First-principles data

Task: estimate the r²SCAN result for orthorhombic Sc$_4$GeCBi (space group No. 63).
Answer: scandium 3d occupation number per atom 1.8, DOS-weighted average of E − E$_F$ over occupied Sc 3d states -2.61 eV, germanium 4s occupation number per atom 1.5, DOS-weighted average of E − E$_F$ over occupied Ge 4s states -8.64 eV, germanium 4p occupation number per atom 3.5 and DOS-weighted average of E − E$_F$ over occupied Ge 4p states -2.31 eV

Task: estimate the r²SCAN result for monoclinic Nb$_2$Si$_2$O$_{12}$S (space group No. 9).
Answer: niobium 4d occupation number per atom 2.5, band center ε_4d − E$_{VBM}$ of occupied Nb states -4.11 eV, silicon 3p occupation number per atom 0.8, band center ε_3p − E$_{VBM}$ of occupied Si states -4.07 eV, sulfur 3p occupation number per atom 1.2 and band center ε_3p − E$_{VBM}$ of occupied S states -6.99 eV

Task: estimate the r2SCAN+rVV10 result for monoclinic UO$_5$Se (space group No. 11).
Answer: uranium 6d occupation number per atom 1.7, band center ε_6d − E$_{VBM}$ of occupied U states -3.30 eV, uranium 5f occupation number per atom 2.6, band center ε_5f − E$_{VBM}$ of occupied U states -1.74 eV, selenium 4p occupation number per atom 2.0 and band center ε_4p − E$_{VBM}$ of occupied Se states -4.66 eV

Q: What does r²SCAN give for monoclinic Al$_2$Pd$_8$Fe (space group No. 12)?
A: The iron 3d occupation number per atom is 6.3, the DOS-weighted average of E − E$_F$ over occupied Fe 3d states is -3.87 eV, the palladium 4d occupation number per atom is 9.4, the DOS-weighted average of E − E$_F$ over occupied Pd 4d states is -2.97 eV, the aluminum 3p occupation number per atom is 2.0 and the DOS-weighted average of E − E$_F$ over occupied Al 3p states is -4.02 eV.

Q: What does r²SCAN give for orthorhombic SnGa$_6$Mg$_2$ (space group No. 44)?
A: The gallium 4s occupation number per atom is 1.2, the DOS-weighted average of E − E$_F$ over occupied Ga 4s states is -6.44 eV, the gallium 4p occupation number per atom is 2.4, the DOS-weighted average of E − E$_F$ over occupied Ga 4p states is -3.48 eV, the tin 5s occupation number per atom is 1.5 and the DOS-weighted average of E − E$_F$ over occupied Sn 5s states is -6.25 eV.

Q: What does r²SCAN give for monoclinic PdFeLaSb$_2$ (space group No. 11)?
A: The palladium 4d occupation number per atom is 9.4, the DOS-weighted average of E − E$_F$ over occupied Pd 4d states is -3.10 eV, the antimony 5s occupation number per atom is 1.6, the DOS-weighted average of E − E$_F$ over occupied Sb 5s states is -9.92 eV, the antimony 5p occupation number per atom is 3.6 and the DOS-weighted average of E − E$_F$ over occupied Sb 5p states is -3.44 eV.

Task: estimate the r²SCAN result for BaPd3In5 (space group Cmcm).
Answer: indium 5p occupation number per atom 2.1 and DOS-weighted average of E − E$_F$ over occupied In 5p states -3.06 eV

Task: estimate the r²SCAN result for tetragonal Pd$_{15}$CrSb$_4$ (space group No. 123).
Answer: chromium 3d occupation number per atom 4.8, DOS-weighted average of E − E$_F$ over occupied Cr 3d states -1.50 eV, palladium 4d occupation number per atom 9.4, DOS-weighted average of E − E$_F$ over occupied Pd 4d states -3.03 eV, antimony 5s occupation number per atom 1.6 and DOS-weighted average of E − E$_F$ over occupied Sb 5s states -10.10 eV

Task: estimate the r²SCAN result for tetragonal GaAsO$_4$ (space group No. 109).
Answer: arsenic 4p occupation number per atom 1.2, band center ε_4p − E$_{VBM}$ of occupied As states -6.09 eV, oxygen 2p occupation number per atom 4.9 and band center ε_2p − E$_{VBM}$ of occupied O states -3.22 eV

Task: estimate the r2SCAN+U result for Ba3Fe2TiO9 (space group P-3m1).
Answer: oxygen 2p occupation number per atom 5.1 and DOS-weighted average of E − E$_F$ over occupied O 2p states -2.00 eV

Q: What does r²SCAN give for orthorhombic GaZn$_3$Sc$_2$ (space group No. 69)?
A: The scandium 3d occupation number per atom is 2.1, the DOS-weighted average of E − E$_F$ over occupied Sc 3d states is -1.69 eV, the zinc 3d occupation number per atom is 9.9, the DOS-weighted average of E − E$_F$ over occupied Zn 3d states is -7.41 eV, the gallium 4s occupation number per atom is 1.4 and the DOS-weighted average of E − E$_F$ over occupied Ga 4s states is -6.76 eV.

Task: estimate the r²SCAN result for cubic Rh$_2$Si (space group No. 225).
Answer: rhodium 4d occupation number per atom 8.4, DOS-weighted average of E − E$_F$ over occupied Rh 4d states -2.56 eV, silicon 3p occupation number per atom 2.6 and DOS-weighted average of E − E$_F$ over occupied Si 3p states -4.21 eV

Q: What does r²SCAN give for tetragonal LaSbO (space group No. 139)?
A: The lanthanum 5d occupation number per atom is 1.4, the DOS-weighted average of E − E$_F$ over occupied La 5d states is -4.29 eV, the lanthanum 4f occupation number per atom is 0.2, the DOS-weighted average of E − E$_F$ over occupied La 4f states is -3.41 eV, the antimony 5s occupation number per atom is 1.7 and the DOS-weighted average of E − E$_F$ over occupied Sb 5s states is -9.28 eV.

Q: What does r²SCAN give for V5WRu2 (space group I4/mmm)?
A: The vanadium 3d occupation number per atom is 3.9, the DOS-weighted average of E − E$_F$ over occupied V 3d states is -2.10 eV, the tungsten 5d occupation number per atom is 5.1, the DOS-weighted average of E − E$_F$ over occupied W 5d states is -2.62 eV, the ruthenium 4d occupation number per atom is 7.3 and the DOS-weighted average of E − E$_F$ over occupied Ru 4d states is -3.35 eV.

Task: estimate the r²SCAN result for Zr2PdZn (space group P4/mmm).
Answer: zirconium 4d occupation number per atom 3.2, DOS-weighted average of E − E$_F$ over occupied Zr 4d states -2.09 eV, palladium 4d occupation number per atom 9.2, DOS-weighted average of E − E$_F$ over occupied Pd 4d states -3.87 eV, zinc 3d occupation number per atom 9.9 and DOS-weighted average of E − E$_F$ over occupied Zn 3d states -7.45 eV

Q: What does r²SCAN give for Sr2Ir (space group C2/m)?
A: The iridium 5d occupation number per atom is 8.7 and the DOS-weighted average of E − E$_F$ over occupied Ir 5d states is -1.71 eV.

Task: estimate the r2SCAN+rVV10 result for orthorhombic ScSr$_2$P$_2$ (space group No. 72).
Answer: scandium 3d occupation number per atom 2.0, DOS-weighted average of E − E$_F$ over occupied Sc 3d states -2.40 eV, phosphorus 3p occupation number per atom 4.6 and DOS-weighted average of E − E$_F$ over occupied P 3p states -3.14 eV

Q: What does r²SCAN give for monoclinic Ga$_2$Zn$_6$Ag$_3$ (space group No. 12)?
A: The gallium 4p occupation number per atom is 2.6 and the DOS-weighted average of E − E$_F$ over occupied Ga 4p states is -3.90 eV.

Task: estimate the r2SCAN+rVV10 result for Cs3Tl3CdBr8 (space group R-3m).
Answer: cesium 5p occupation number per atom 6.0, band center ε_5p − E$_{VBM}$ of occupied Cs states -7.13 eV, thallium 6s occupation number per atom 2.0, band center ε_6s − E$_{VBM}$ of occupied Tl states -3.41 eV, thallium 6p occupation number per atom 0.8 and cadmium 4d occupation number per atom 10

Task: estimate the r²SCAN result for cubic Sc$_2$BaO$_4$ (space group No. 227).
Answer: barium 5p occupation number per atom 5.8, band center ε_5p − E$_{VBM}$ of occupied Ba states -10.11 eV, scandium 3d occupation number per atom 1.2, band center ε_3d − E$_{VBM}$ of occupied Sc states -2.31 eV, oxygen 2p occupation number per atom 5.1 and band center ε_2p − E$_{VBM}$ of occupied O states -1.80 eV

Q: What does r²SCAN give for tetragonal Ir$_2$RhNb$_3$ (space group No. 123)?
A: The niobium 4d occupation number per atom is 4.2, the DOS-weighted average of E − E$_F$ over occupied Nb 4d states is -2.63 eV, the rhodium 4d occupation number per atom is 8.2, the DOS-weighted average of E − E$_F$ over occupied Rh 4d states is -2.91 eV, the iridium 5d occupation number per atom is 7.9 and the DOS-weighted average of E − E$_F$ over occupied Ir 5d states is -3.26 eV.

Task: estimate the r²SCAN result for monoclinic Al$_3$Zn$_7$ (space group No. 12).
Answer: zinc 3d occupation number per atom 10, DOS-weighted average of E − E$_F$ over occupied Zn 3d states -7.93 eV, aluminum 3p occupation number per atom 3.1 and DOS-weighted average of E − E$_F$ over occupied Al 3p states -4.33 eV

Task: estimate the r²SCAN result for tetragonal SnPd$_7$Sb$_2$As$_2$ (space group No. 139).
Answer: arsenic 4p occupation number per atom 3.4 and DOS-weighted average of E − E$_F$ over occupied As 4p states -3.75 eV

Task: estimate the r²SCAN result for Zr8Co2Ni (space group C2/m).
Answer: zirconium 4d occupation number per atom 3.1, DOS-weighted average of E − E$_F$ over occupied Zr 4d states -1.86 eV, cobalt 3d occupation number per atom 7.9, DOS-weighted average of E − E$_F$ over occupied Co 3d states -2.05 eV, nickel 3d occupation number per atom 8.8 and DOS-weighted average of E − E$_F$ over occupied Ni 3d states -2.38 eV